DFT results

Task: estimate the r²SCAN+U result for Ba$_{2}$CeWO$_{6}$ (P$\bar{1}$).
Answer: magnetization M 0.00 μB per atom